Ga4NPAs2 [Amm2], Imm2 order with 50% unlike pairs / PBEsol / ΔE$_f$: -0.20 eV per atom
NbO$_2$F [Amm2] / PBE0 / calculated bandgap energy: 3.87 eV [experiment: NbO2F (ReO3 type, Pm-3m): optical gap 3.1 eV (diffuse reflectance)]